Relaxed structures from a DFT study of these cases:
- an O vacancy with added H near the interface of amorphous HfO2 on amorphous SiO2 (model 2)
- an O vacancy near the interface of amorphous HfO2 on amorphous SiO2 (model 2)

They can include metastable forms and reference structures, such as a clean host or a free molecule. Learned potentials proposed many of the starting structures, and made any amorphous part.

A periodic cell (HHf40O150Si35, charge -1), relaxed in r2SCAN:
226
Lattice="11 0 0 0 11 0 0 0 24.807" pbc="T T T"
O 3.142 1.674 -0.001
Hf 7.737 1.77 0.313
O 4.982 9.385 0.432
O 2.452 9.896 0.443
O 7.276 8.042 0.5
O 0.748 7.705 0.643
Hf 1.423 0.73 0.66
O 8.741 3.332 1.045
Hf 6.66 4.514 1.08
O 5.344 6.166 1.166
Hf 8.639 9.281 1.305
O 4.559 3.837 1.435
Hf 10.554 4.206 1.459
Hf 4.531 1.857 1.615
O 0.303 2.212 1.616
Hf 3.387 5.544 1.638
O 8.255 0.233 1.73
Hf 5.416 8.042 1.832
O 6.537 2.26 2.007
O 3.385 7.758 1.952
Hf 1.547 8.693 2.13
O 1.572 4.479 2.152
O 0.661 10.657 2.213
O 9.934 8.523 2.497
O 2.754 1.248 2.575
O 7.398 5.247 2.682
O 6.843 9.231 2.837
O 5.114 0.307 2.892
O 10.255 5.485 2.978
Hf 7.07 0.379 3.358
Hf 0.669 1.387 3.518
O 1.162 7.233 3.548
O 3.268 5.659 3.673
O 5.421 7.21 3.913
Hf 1.266 5.16 4.012
Hf 10.126 7.3 4.028
O 2.287 9.64 4.143
Hf 3.616 0.19 4.302
O 0.014 3.195 4.351
Hf 7.192 5.531 4.565
O 7.551 1.79 4.695
O 10.207 0.755 4.763
O 8.248 7.307 4.782
O 7.902 10.15 4.912
O 1.982 1.326 5.029
O 5.511 4.437 5.011
Hf 6.479 8.612 5.007
O 4.46 1.895 5.061
O 4.984 9.997 5.233
O 10.73 8.882 5.257
O 8.135 4.08 5.415
Hf 4.259 6.021 5.415
O 10.981 5.976 5.483
O 2.421 4.532 5.644
Hf 9.451 2.589 5.652
Hf 6.177 2.681 5.966
Hf 1.666 8.975 5.952
O 6.273 6.683 6.143
Hf 9.485 10.359 6.132
Hf 2.904 2.731 6.217
O 3.052 7.503 6.186
O 2.834 10.429 6.821
O 6.046 0.915 7.043
O 6.374 8.951 7.034
O 8.919 1.078 7.089
O 10.042 3.779 7.211
O 4.529 3.146 7.259
Hf 0.073 5.552 7.388
O 0.341 10.142 7.446
Hf 4.875 10.258 7.518
O 4.379 5.702 7.62
O 8.962 8.925 7.551
O 7.147 3.28 7.749
O 0.996 7.538 7.728
O 1.825 2.178 7.773
Hf 7.484 7.371 7.767
O 9.366 6.413 8.024
O 1.838 5.027 8.242
Hf 2.971 6.863 8.327
Hf 1.716 0.212 8.636
Hf 7.298 1.251 8.72
O 3.942 8.642 8.749
Hf 5.323 4.165 8.815
O 6.998 5.555 8.809
Hf 10.536 8.608 8.781
Hf 8.717 4.308 8.922
O 3.628 0.545 9.044
O 6.074 10.598 9.122
Hf 1.493 3.406 9.498
O 10.711 4.606 9.491
O 7.149 8.09 9.524
O 8.83 2.43 9.626
O 5.871 2.368 9.708
O 0.53 1.539 9.759
O 3.507 3.481 9.96
O 1.661 9.547 9.967
O 10.225 10.025 10.201
O 8.042 0.155 10.373
O 2.909 6.762 10.374
O 10.732 7.421 10.419
O 5.16 5.354 10.48
Hf 4.405 1.388 10.794
O 8.648 5.379 10.786
Hf 3.474 8.725 10.812
Hf 6.542 9.627 10.816
Hf 9.83 1.02 10.853
Hf 6.812 6.481 10.941
O 1.475 4.502 11.246
O 4.564 10.364 11.212
O 5.305 7.987 11.255
Hf 10.617 5.429 11.407
Hf 3.457 5.021 11.609
O 2.659 1.685 11.762
O 7.901 8.088 11.825
Hf 0.225 9.012 11.76
O 9.979 3.296 11.896
O 5.94 1.259 12.109
O 0.378 0.361 12.217
O 2.149 9.009 12.597
O 8.601 1.326 12.726
O 4.735 3.943 12.748
O 0.319 7.057 12.745
O 6.486 5.914 12.807
Si 1.628 1.183 12.907
O 7.44 3.548 12.948
O 7.193 10.142 12.892
Si 8.906 2.939 13.044
Si 7.055 0.776 13.103
O 9.773 9.38 13.059
O 2.73 5.996 13.229
Si 8.264 8.873 13.172
Si 6.136 4.459 13.383
O 0.31 4.902 13.705
O 1.101 2.409 13.819
Si 1.272 6.251 13.826
O 2.431 0.207 13.925
Si 2.362 9.626 14.132
O 9.623 3.098 14.482
O 7.885 8.147 14.536
O 6.789 1.094 14.627
Si 0.198 3.501 14.567
O 3.716 8.967 14.667
O 6.146 4.424 14.995
O 1.121 9.31 15.143
O 1.291 6.794 15.354
O 8.367 5.772 15.63
Si 8.487 7.388 15.835
O 5.845 9.957 15.825
Si 5.98 0.568 15.949
O 10 7.884 15.954
Si 4.609 8.945 16.013
O 4.567 1.268 16.12
O 0.631 3.869 16.056
Si 0.586 8.081 16.08
Si 7.206 4.736 16.17
O 5.196 7.463 16.236
O 2.51 2.298 16.813
O 7.807 3.393 16.811
O 6.997 0.91 17.165
O 7.627 7.779 17.156
O 3.691 9.278 17.293
Si 1.357 3.249 17.379
O 6.427 5.472 17.377
Si 6.19 7.045 17.447
Si 3.975 1.977 17.626
O 0.858 8.284 17.664
Si 6.898 2.419 17.757
O 5.377 2.915 17.788
O 0.146 2.526 18.226
O 1.9 4.45 18.37
O 4.23 0.557 18.481
Si 3.592 10.137 18.673
H 3.372 2.582 18.855
O 5.558 7.39 18.861
Si 0.809 9.122 19.074
O 2.034 10.151 19.077
O 7.543 2.394 19.226
O 10.508 10.079 19.238
O 9.655 4.308 19.578
Si 10.632 2.992 19.686
O 4.356 9.433 19.91
Si 2.097 4.382 19.99
Si 5.162 8.106 20.234
O 8.148 10.935 20.182
Si 8.184 1.53 20.398
O 0.834 8.16 20.387
O 9.777 1.875 20.474
O 7.853 6.186 20.498
O 9.002 8.472 20.459
Si 9.448 10.007 20.454
O 0.954 3.36 20.561
O 3.545 3.997 20.586
O 1.803 5.836 20.61
Si 9.094 5.184 20.816
O 6.5 8.453 21.057
O 4.295 7.118 21.166
Si 7.879 7.645 21.221
O 10.287 6.131 21.294
Si 0.737 6.817 21.291
O 7.375 1.937 21.741
O 5.974 4.175 21.662
Si 4.393 3.979 21.934
O 10.042 10.349 21.922
O 8.587 4.228 22.029
Si 7.223 3.429 22.364
O 4.246 2.475 22.602
Si 4.319 6.839 22.757
O 8.225 7.542 22.811
O 3.949 5.241 22.875
O 1.014 7.039 22.87
O 3.909 10.745 23.199
O 5.795 6.987 23.367
O 3.497 8.08 23.458
Si 9.986 10.817 23.458
Si 4.26 1.263 23.651
O 8.841 0.917 23.775
O 0.405 0.481 23.854
O 6.911 3.259 23.955
Si 7.265 7.025 24.003
Si 3.711 9.479 24.262
Si 0.987 6.49 24.407
O 9.639 9.605 24.49
O 7.687 5.627 24.617
O 5.549 1.205 24.679
O 10.895 5.302 24.695
O 2.428 5.868 24.794

A periodic cell (HHf40O150Si35, charge +1), relaxed in HSE06:
226
Lattice="11 0 0 0 11 0 0 0 24.807" pbc="T T T"
O 3.138 1.679 0.025
Hf 7.739 1.786 0.311
O 7.25 8.057 0.503
O 4.968 9.405 0.463
O 2.442 9.908 0.471
Hf 1.421 0.743 0.683
O 0.76 7.689 0.715
O 8.74 3.343 1.051
Hf 6.658 4.521 1.108
O 5.339 6.173 1.185
Hf 8.639 9.288 1.277
O 4.556 3.851 1.458
Hf 10.549 4.219 1.488
Hf 4.537 1.874 1.624
Hf 3.381 5.555 1.648
O 8.234 0.228 1.715
O 0.31 2.228 1.651
Hf 5.414 8.05 1.845
O 6.543 2.28 1.999
O 3.388 7.763 1.977
O 1.565 4.512 2.175
Hf 1.571 8.711 2.164
O 0.677 10.675 2.251
O 9.885 8.539 2.522
O 2.763 1.266 2.603
O 7.406 5.264 2.7
O 5.126 0.347 2.922
O 6.82 9.244 2.866
O 10.265 5.505 3.017
Hf 7.082 0.389 3.36
Hf 0.685 1.406 3.539
O 1.156 7.275 3.605
O 3.261 5.679 3.692
O 5.431 7.209 3.935
Hf 1.263 5.186 4.034
Hf 10.12 7.324 4.043
O 2.312 9.655 4.183
Hf 3.626 0.217 4.314
O 0.018 3.21 4.379
Hf 7.184 5.544 4.577
O 7.558 1.797 4.705
O 10.208 0.784 4.777
O 8.251 7.31 4.847
O 7.896 10.162 4.923
O 5.504 4.445 5.023
Hf 6.473 8.623 5.015
O 1.997 1.339 5.063
O 4.465 1.909 5.102
O 10.735 8.909 5.293
O 4.98 10.018 5.276
Hf 4.257 6.021 5.427
O 8.092 4.076 5.452
O 10.989 6.001 5.513
Hf 9.446 2.611 5.653
O 2.424 4.544 5.668
Hf 6.19 2.7 5.977
Hf 1.675 8.968 5.968
Hf 9.48 10.387 6.118
Hf 2.923 2.746 6.241
O 6.265 6.678 6.158
O 3.064 7.501 6.239
O 2.825 10.405 6.896
O 6.06 0.935 7.068
O 8.934 1.105 7.101
O 6.351 8.929 7.054
O 10.023 3.827 7.226
O 4.551 3.168 7.285
Hf 0.106 5.568 7.404
O 8.917 8.958 7.523
O 0.334 10.113 7.524
Hf 4.899 10.275 7.523
O 4.407 5.713 7.677
Hf 7.492 7.367 7.748
O 1.868 2.161 7.817
O 7.16 3.278 7.792
O 1.009 7.546 7.762
O 9.43 6.502 8.061
O 1.867 5.037 8.272
Hf 3 6.872 8.355
Hf 1.755 0.206 8.657
Hf 7.328 1.265 8.717
Hf 10.47 8.562 8.722
Hf 5.359 4.167 8.839
O 7.049 5.561 8.82
O 3.979 8.649 8.806
Hf 8.754 4.296 8.93
O 3.661 0.522 9.097
O 6.153 10.582 9.104
Hf 1.539 3.417 9.518
O 10.746 4.594 9.504
O 7.262 8.075 9.549
O 8.865 2.433 9.647
O 5.899 2.356 9.739
O 0.575 1.539 9.805
O 3.546 3.491 10.015
O 1.739 9.561 10.106
O 10.252 9.99 10.232
O 8.086 0.178 10.411
O 2.992 6.776 10.423
O 10.824 7.413 10.401
O 5.237 5.345 10.526
Hf 4.455 1.377 10.822
O 8.704 5.382 10.793
Hf 3.604 8.725 10.839
Hf 6.656 9.631 10.775
Hf 9.872 1.046 10.863
Hf 6.883 6.474 10.949
O 4.702 10.364 11.228
O 1.513 4.517 11.263
O 5.435 7.994 11.296
Hf 10.661 5.441 11.4
Hf 3.504 5.037 11.629
Hf 0.377 8.991 11.625
O 2.712 1.631 11.809
O 10.005 3.305 11.939
O 8.076 8.102 11.863
O 5.962 1.308 12.192
O 0.391 0.349 12.275
O 2.22 9.015 12.638
O 8.655 1.336 12.763
O 4.785 4.005 12.805
O 6.611 5.926 12.835
O 0.349 7.098 12.752
Si 1.656 1.175 12.934
O 7.248 10.149 12.917
Si 7.111 0.795 13.11
Si 8.956 2.95 13.104
O 7.483 3.539 13.086
Si 8.231 8.854 13.241
O 9.809 9.397 13.24
O 2.756 6.014 13.253
Si 6.187 4.503 13.429
O 0.338 4.933 13.717
O 1.169 2.431 13.832
Si 1.3 6.283 13.826
O 2.407 0.211 14.009
H 10.247 9.636 14.072
Si 2.332 9.627 14.165
O 9.705 3.093 14.532
Si 0.269 3.529 14.565
O 7.897 8.147 14.611
O 6.902 1.06 14.666
O 3.621 8.964 14.819
O 6.125 4.51 15.047
O 0.994 9.319 15.088
O 1.285 6.824 15.362
O 8.363 5.778 15.749
O 5.884 9.9 15.765
Si 6.057 0.486 15.905
Si 8.473 7.388 15.931
O 4.577 1.134 16.018
O 0.767 3.903 16.04
O 9.983 7.904 16.04
Si 0.577 8.083 16.107
Si 4.598 8.974 16.092
Si 7.159 4.776 16.244
O 5.119 7.487 16.367
O 7.698 3.388 16.856
O 2.627 2.474 17.073
O 6.887 0.898 17.223
O 7.585 7.803 17.214
Si 4.07 1.867 17.382
Si 1.362 3.386 17.446
O 3.805 9.518 17.375
O 6.385 5.499 17.463
Si 6.154 7.076 17.546
O 0.928 8.333 17.659
Si 6.823 2.416 17.805
O 5.26 2.885 17.798
O 0.144 2.623 18.209
O 1.907 4.533 18.464
O 3.927 0.826 18.606
Si 3.596 10.271 18.791
O 5.546 7.485 18.943
Si 0.822 9.091 19.118
O 2.076 10.077 19.228
O 10.532 10.061 19.247
O 7.415 2.375 19.274
O 9.592 4.344 19.557
Si 10.578 3.045 19.674
O 4.547 9.677 19.935
Si 2.054 4.414 20.089
O 8.161 10.93 20.156
Si 5.202 8.261 20.3
Si 8.149 1.516 20.41
O 9.731 1.894 20.397
O 0.807 8.091 20.383
O 3.5 3.864 20.542
O 7.844 6.233 20.523
O 9.037 8.488 20.517
Si 9.469 10.023 20.47
O 0.882 3.394 20.574
Si 9.057 5.201 20.828
O 1.839 5.829 20.781
O 6.546 8.525 21.124
O 4.251 7.322 21.186
O 10.286 6.087 21.318
Si 7.9 7.677 21.274
Si 0.711 6.811 21.371
O 5.942 4.12 21.624
O 7.374 1.911 21.765
Si 4.364 3.954 21.905
O 10.065 10.416 21.915
O 8.545 4.217 22.003
Si 7.193 3.413 22.363
O 4.206 2.481 22.622
O 3.922 5.281 22.745
Si 4.301 6.883 22.745
O 0.95 7.093 22.934
O 8.228 7.537 22.853
O 3.894 10.75 23.222
O 5.784 6.967 23.349
O 3.487 8.083 23.51
Si 10.002 10.844 23.467
Si 4.244 1.268 23.671
O 8.851 0.929 23.785
O 0.414 0.507 23.871
O 6.9 3.27 23.952
Si 7.239 7.022 24.022
Si 3.7 9.491 24.295
Si 0.986 6.496 24.455
O 9.658 9.617 24.478
O 7.669 5.633 24.637
O 5.539 1.224 24.683
O 10.898 5.309 24.729
O 2.437 5.864 24.783

A periodic cell (HHf40O150Si35, net moment 1 μB), relaxed in HSE06:
226
Lattice="11 0 0 0 11 0 0 0 24.807" pbc="T T T"
O 3.138 1.672 0.015
Hf 7.744 1.779 0.318
O 7.257 8.036 0.497
O 4.974 9.384 0.45
O 2.448 9.897 0.459
Hf 1.425 0.732 0.685
O 0.763 7.684 0.708
O 8.748 3.334 1.044
Hf 6.649 4.506 1.109
O 5.335 6.163 1.173
Hf 8.627 9.279 1.29
O 4.542 3.846 1.444
Hf 10.555 4.207 1.487
Hf 4.538 1.869 1.62
O 0.312 2.214 1.647
Hf 3.377 5.549 1.644
O 8.23 0.228 1.726
Hf 5.418 8.033 1.844
O 6.536 2.313 1.976
O 3.392 7.756 1.968
O 1.567 4.499 2.167
Hf 1.573 8.701 2.165
O 0.677 10.661 2.242
O 9.886 8.524 2.512
O 2.768 1.248 2.589
O 7.396 5.259 2.693
O 6.835 9.226 2.849
O 5.139 0.348 2.913
O 10.264 5.488 3.01
Hf 7.088 0.358 3.384
Hf 0.681 1.391 3.543
O 1.157 7.253 3.579
O 3.263 5.67 3.683
O 5.431 7.202 3.925
Hf 1.266 5.171 4.032
Hf 10.125 7.311 4.041
O 2.311 9.643 4.169
Hf 3.633 0.202 4.311
O 0.023 3.195 4.373
Hf 7.187 5.528 4.577
O 7.557 1.78 4.703
O 10.21 0.768 4.777
O 8.252 7.295 4.82
O 7.909 10.138 4.92
O 2 1.327 5.047
O 5.509 4.434 5.02
Hf 6.479 8.604 5.019
O 4.468 1.892 5.095
O 4.998 10.007 5.245
O 10.739 8.894 5.274
O 8.104 4.06 5.437
Hf 4.257 6.009 5.428
O 10.992 5.988 5.503
Hf 9.451 2.594 5.663
O 2.437 4.529 5.651
Hf 6.189 2.682 5.984
Hf 1.676 8.971 5.97
Hf 9.493 10.367 6.137
Hf 2.921 2.731 6.237
O 6.271 6.675 6.15
O 3.058 7.494 6.216
O 2.84 10.411 6.866
O 6.361 8.933 7.046
O 6.064 0.918 7.068
O 8.935 1.088 7.098
O 10.028 3.806 7.222
O 4.55 3.153 7.273
Hf 0.084 5.562 7.404
O 8.944 8.94 7.545
O 0.346 10.123 7.476
Hf 4.893 10.263 7.536
O 4.391 5.701 7.648
O 1.853 2.17 7.798
O 7.159 3.268 7.783
Hf 7.49 7.365 7.768
O 1.006 7.542 7.751
O 9.399 6.46 8.05
O 1.849 5.033 8.251
Hf 2.988 6.865 8.344
Hf 1.737 0.199 8.662
Hf 7.313 1.253 8.737
Hf 5.342 4.162 8.832
O 7.022 5.55 8.812
O 3.959 8.641 8.778
Hf 10.509 8.584 8.761
Hf 8.736 4.295 8.939
O 3.646 0.534 9.079
O 6.104 10.592 9.133
Hf 1.519 3.414 9.505
O 10.731 4.604 9.497
O 7.193 8.078 9.536
O 5.887 2.361 9.733
O 8.854 2.424 9.658
O 0.562 1.547 9.781
O 3.527 3.488 9.986
O 1.71 9.567 10.036
O 10.265 10.027 10.189
O 8.065 0.151 10.394
O 2.946 6.768 10.398
O 10.757 7.433 10.424
O 5.197 5.342 10.505
Hf 9.867 0.995 10.849
Hf 4.439 1.371 10.814
O 8.671 5.391 10.778
Hf 3.523 8.729 10.825
Hf 6.59 9.614 10.818
Hf 6.844 6.478 10.949
O 4.628 10.359 11.243
O 1.497 4.513 11.253
O 5.35 7.982 11.266
Hf 10.639 5.436 11.405
Hf 3.483 5.026 11.617
Hf 0.277 8.998 11.734
O 2.712 1.667 11.806
O 7.931 8.088 11.844
O 9.993 3.398 11.957
O 0.398 0.394 12.233
O 5.971 1.281 12.153
O 2.174 9.01 12.639
O 8.662 1.367 12.718
O 0.357 7.049 12.745
O 4.76 3.962 12.782
O 6.544 5.909 12.825
Si 1.655 1.186 12.924
O 7.264 10.158 12.897
O 9.829 9.38 13.044
Si 7.133 0.792 13.075
Si 8.947 2.974 13.094
O 7.465 3.54 13.079
O 2.768 6 13.249
Si 8.326 8.88 13.172
Si 6.152 4.479 13.415
O 1.166 2.422 13.849
O 0.358 4.914 13.752
Si 1.312 6.261 13.832
O 2.417 0.213 13.978
Si 2.348 9.63 14.162
O 9.69 3.087 14.53
O 7.965 8.161 14.548
O 6.912 1.085 14.629
Si 0.257 3.511 14.579
O 3.702 9.001 14.733
O 6.1 4.482 15.036
O 1.113 9.316 15.179
O 1.316 6.809 15.362
O 8.348 5.783 15.687
O 5.927 9.912 15.766
Si 6.093 0.499 15.876
Si 8.502 7.399 15.866
O 4.61 1.145 16.003
Si 4.628 8.988 16.04
O 0.741 3.865 16.067
O 10.02 7.849 16.054
Si 0.605 8.074 16.107
H 9.895 0.288 16.203
Si 7.16 4.783 16.204
O 5.131 7.497 16.331
O 7.714 3.409 16.839
O 2.659 2.483 17.071
O 6.924 0.913 17.194
O 7.605 7.806 17.156
O 3.811 9.519 17.321
Si 4.098 1.865 17.369
O 6.392 5.507 17.427
Si 1.373 3.362 17.455
Si 6.179 7.088 17.497
O 0.935 8.284 17.681
Si 6.854 2.424 17.786
O 5.287 2.878 17.807
O 0.182 2.578 18.242
O 1.905 4.517 18.474
O 3.942 0.811 18.582
Si 3.611 10.253 18.746
O 5.583 7.48 18.909
Si 0.84 9.069 19.113
O 2.099 10.055 19.208
O 7.462 2.37 19.252
O 10.559 10.052 19.257
O 9.619 4.32 19.558
Si 10.603 3.021 19.692
O 4.57 9.66 19.89
Si 2.064 4.405 20.096
O 8.18 10.917 20.144
Si 5.226 8.248 20.264
Si 8.168 1.503 20.398
O 9.751 1.877 20.42
O 0.825 8.09 20.399
O 3.513 3.856 20.539
O 7.861 6.215 20.514
O 9.053 8.472 20.511
Si 9.487 10.008 20.468
O 0.899 3.384 20.599
Si 9.074 5.183 20.821
O 1.853 5.821 20.786
O 6.562 8.511 21.103
O 4.274 7.312 21.158
O 10.299 6.074 21.311
Si 7.914 7.661 21.263
Si 0.721 6.804 21.371
O 5.955 4.111 21.618
O 7.375 1.898 21.743
Si 4.377 3.948 21.901
O 10.063 10.399 21.922
O 8.557 4.199 21.994
Si 7.204 3.396 22.355
O 4.217 2.476 22.621
O 3.936 5.28 22.732
Si 4.314 6.883 22.721
O 8.235 7.519 22.844
O 0.949 7.086 22.934
O 3.901 10.743 23.213
O 5.791 6.971 23.333
O 3.492 8.081 23.482
Si 9.996 10.834 23.472
Si 4.248 1.26 23.669
O 8.847 0.925 23.778
O 0.409 0.494 23.875
O 6.907 3.247 23.939
Si 7.244 7.007 24.015
Si 3.706 9.48 24.284
Si 0.986 6.488 24.455
O 9.641 9.613 24.484
O 7.658 5.61 24.62
O 5.54 1.21 24.682
O 10.897 5.301 24.726
O 2.438 5.855 24.773

A periodic cell (HHf40O150Si35, charge -1), relaxed in HSE06:
226
Lattice="11 0 0 0 11 0 0 0 24.807" pbc="T T T"
O 5.823 0.969 0.074
Hf 7.677 1.685 0.298
O 4.936 9.336 0.409
O 7.233 8.019 0.477
O 2.429 9.882 0.454
Hf 1.399 0.704 0.728
O 0.752 7.643 0.709
O 8.689 3.382 1.059
Hf 6.693 4.463 1.095
O 5.328 6.131 1.159
O 4.584 3.769 1.282
Hf 8.582 9.268 1.298
Hf 4.642 1.74 1.394
Hf 10.499 4.176 1.47
Hf 3.407 5.436 1.587
O 0.249 2.188 1.66
O 8.305 0.228 1.766
Hf 5.389 8.007 1.804
O 3.374 7.72 1.952
O 6.566 2.332 2.075
O 1.556 4.452 2.148
Hf 1.589 8.668 2.144
O 0.642 10.617 2.275
O 2.758 1.178 2.489
O 9.833 8.468 2.495
O 7.39 5.337 2.671
O 6.807 9.232 2.82
O 5.134 0.33 2.865
O 10.267 5.478 2.995
Hf 7.076 0.425 3.333
Hf 0.643 1.372 3.531
O 3.272 5.631 3.627
O 1.148 7.253 3.602
O 5.409 7.203 3.907
Hf 1.262 5.164 3.986
Hf 10.103 7.292 4.03
Hf 3.622 0.227 4.212
O 2.32 9.637 4.154
O 10.995 3.182 4.377
Hf 7.167 5.548 4.551
O 7.563 1.789 4.72
O 10.193 0.765 4.785
O 8.241 7.304 4.861
O 7.88 10.157 4.891
O 2.001 1.33 4.996
O 5.495 4.436 5.002
Hf 6.445 8.634 4.974
O 4.459 1.88 5.077
O 4.951 10.013 5.23
O 10.713 8.889 5.261
O 8.096 4.083 5.412
Hf 4.237 6.009 5.38
O 10.976 5.959 5.485
Hf 9.425 2.6 5.648
O 2.433 4.528 5.617
Hf 1.66 8.963 5.926
Hf 6.169 2.688 5.95
O 6.227 6.682 6.129
Hf 9.454 10.362 6.109
Hf 2.908 2.727 6.2
O 3.035 7.481 6.195
O 2.796 10.383 6.883
O 6.039 0.921 7.045
O 6.341 8.944 7.012
O 8.909 1.075 7.102
O 9.997 3.805 7.219
O 4.529 3.15 7.252
Hf 0.064 5.562 7.379
O 8.906 8.943 7.525
O 0.309 10.111 7.468
Hf 4.868 10.269 7.489
O 4.375 5.694 7.632
Hf 7.463 7.365 7.712
O 0.985 7.531 7.735
O 1.835 2.162 7.763
O 7.143 3.262 7.756
O 9.386 6.477 8.03
O 1.832 5.024 8.222
Hf 2.972 6.859 8.312
Hf 1.717 0.184 8.63
Hf 7.298 1.244 8.7
Hf 10.475 8.569 8.718
Hf 5.327 4.16 8.8
O 7.008 5.546 8.781
O 3.947 8.63 8.761
Hf 8.718 4.286 8.914
O 3.626 0.536 9.055
O 6.083 10.589 9.099
Hf 1.504 3.409 9.47
O 10.714 4.599 9.476
O 7.16 8.068 9.495
O 8.829 2.422 9.647
O 5.871 2.359 9.707
O 0.54 1.548 9.751
O 3.509 3.484 9.964
O 1.706 9.575 10.033
O 10.252 10.017 10.161
O 8.047 0.139 10.364
O 2.929 6.761 10.377
O 10.746 7.428 10.398
O 5.184 5.335 10.481
Hf 9.853 0.982 10.812
Hf 4.424 1.365 10.776
O 8.655 5.391 10.752
Hf 3.514 8.722 10.794
Hf 6.575 9.607 10.773
Hf 6.83 6.475 10.908
O 1.481 4.506 11.227
O 5.34 7.977 11.248
O 4.618 10.354 11.215
Hf 10.623 5.435 11.373
Hf 3.465 5.024 11.585
Hf 0.268 8.989 11.694
O 2.703 1.665 11.786
O 7.929 8.086 11.802
O 9.979 3.411 11.941
O 5.952 1.283 12.129
O 0.379 0.407 12.209
O 2.153 9.005 12.622
O 8.648 1.367 12.681
O 0.34 7.046 12.723
O 4.746 3.972 12.763
O 6.543 5.911 12.794
Si 1.64 1.189 12.897
O 7.253 10.154 12.862
Si 7.12 0.787 13.036
O 9.822 9.383 13.011
Si 8.934 2.971 13.067
O 7.451 3.537 13.061
Si 8.319 8.879 13.129
O 2.75 5.994 13.227
Si 6.141 4.486 13.386
O 0.339 4.915 13.739
O 1.159 2.426 13.829
Si 1.295 6.26 13.808
O 2.394 0.213 13.957
Si 2.328 9.63 14.138
O 9.677 3.072 14.506
O 7.963 8.16 14.51
O 6.911 1.079 14.593
Si 0.241 3.508 14.556
O 3.689 9.005 14.701
O 6.09 4.493 15.009
O 1.104 9.322 15.174
O 1.301 6.813 15.339
O 8.343 5.787 15.66
O 5.915 9.915 15.731
Si 6.091 0.502 15.842
Si 8.493 7.404 15.833
O 4.612 1.157 15.975
O 0.718 3.863 16.047
O 10.009 7.858 16.037
Si 4.616 8.992 16.004
Si 0.596 8.075 16.094
Si 7.153 4.787 16.174
O 5.118 7.501 16.297
O 7.71 3.412 16.803
O 2.672 2.525 17.029
O 7.59 7.814 17.117
O 6.93 0.909 17.155
Si 4.098 1.881 17.338
O 3.798 9.531 17.281
Si 1.371 3.375 17.43
O 6.385 5.513 17.397
Si 6.166 7.093 17.465
O 0.925 8.277 17.67
Si 6.87 2.417 17.759
O 5.3 2.869 17.792
O 0.197 2.575 18.227
O 1.894 4.54 18.44
O 3.901 0.826 18.542
Si 3.611 10.26 18.71
O 5.565 7.487 18.871
Si 0.841 9.058 19.109
O 7.504 2.356 19.208
O 2.115 10.025 19.202
O 10.572 10.055 19.251
O 9.631 4.314 19.55
Si 10.62 3.02 19.682
O 4.614 9.7 19.828
Si 2.077 4.426 20.062
O 8.201 10.918 20.133
Si 5.234 8.275 20.225
Si 8.185 1.505 20.386
O 9.773 1.875 20.412
O 0.815 8.088 20.399
O 3.543 3.907 20.48
O 7.867 6.207 20.485
O 9.061 8.464 20.483
Si 9.498 10.001 20.467
O 0.928 3.386 20.57
Si 9.069 5.168 20.816
O 1.844 5.834 20.757
O 6.578 8.515 21.049
O 4.255 7.377 21.118
Si 7.919 7.653 21.236
O 10.293 6.065 21.3
Si 0.711 6.798 21.371
O 5.973 4.15 21.609
O 7.367 1.909 21.701
Si 4.389 4.001 21.867
O 10.076 10.371 21.922
O 8.555 4.185 21.984
H 2.145 1.331 22.259
Si 7.191 3.386 22.359
O 4.238 2.568 22.621
O 3.918 5.338 22.669
Si 4.293 6.934 22.683
O 8.222 7.514 22.816
O 0.938 7.059 22.933
Si 3.341 1.298 23.099
O 3.835 10.735 23.153
O 5.77 7.023 23.292
O 3.444 8.097 23.446
Si 9.969 10.802 23.48
O 8.837 0.908 23.74
O 0.383 0.433 23.915
O 6.901 3.216 23.933
Si 7.218 7.008 23.985
Si 3.68 9.507 24.244
Si 0.978 6.45 24.453
O 9.586 9.576 24.475
O 7.618 5.597 24.557
O 3.033 1.643 24.689
O 10.885 5.267 24.709
O 2.432 5.814 24.753
